Compound & Symmetry & Case & Theory & Remark & ΔE_sub [eV] \\
\hline
chalcopyrite CdGeAs2 & I-42d & substitutional Ga impurity at the Ge site, substituted fraction x = 1/8 & DFT-r2SCAN & - & -0.11 \\
VPt3 & Pm-3m & W substituting for V, 1 in 8 & DFT-r2SCAN & doubtful: it includes the strain energy of another functional's geometry & 1.24 \\
trigonal ordered MoS0.5Se1.5 & P3m1 & substitutional Sb impurity at the Se site (site 1 of 3), substituted fraction x = 1/12 & MACE-MPA-0+D3(BJ) (machine-learned potential) & - & 1.46 \\
A15 Mo3Si & Pm-3n & Bi substituting for Si, 1 in 8 & PET-MAD-S 1.6 (machine-learned potential) & - & 3.16 \\
ZrRuO4 & Cmmm & Nb substituting for Ru, 1 in 4 & PET-OMat-S (machine-learned potential) & - & -5.06 \\
rhombohedral ordered Ge0.125Si0.875 & R3m & substitutional N impurity at the Ge site, substituted fraction x = 1/4 & DFT (LDA) & doubtful: it includes the strain energy of another functional's geometry & 0.74 \\
orthorhombic C1 Hf1 N3 Zr3 & Pmmm & substitutional W impurity at the Hf site, substituted fraction x = 1/4 & PET-OMat-S (machine-learned potential) & - & 3.93 \\
orthorhombic ordered Ge0.0625Si0.9375 & Amm2 & substitutional In impurity at the Si site (site 4 of 8), substituted fraction x = 1/30 & PET-OMat-S (machine-learned potential) & - & 1.31 \\
trigonal Cd1 Hg1 Mg1 S3 & P3m1 & substitutional Ga impurity at the Hg site, substituted fraction x = 1/4 & PBE+D3(BJ) & doubtful: it includes the strain energy of another functional's geometry & -0.41 \\
C54 TiSi2 & Fddd & substitutional Hf impurity at the Ti site, substituted fraction x = 1/12 & DFT-PBE & - & 0.35 \\
monoclinic Ga3 Se1 Te2 & C2/m & substitutional Ge impurity at the Ga site (next to 1 Ga, 2 Se and 1 Te), substituted fraction x = 1/18 & PBE+D3(BJ) & - & 1.21 \\
orthorhombic Br3 Cs2 I3 Nb2 & Amm2 & substitutional Cl impurity at the I site (5-fold site), substituted fraction x = 1/9 & DFT-PBE & doubtful: it includes the strain energy of another functional's geometry & -0.76 \\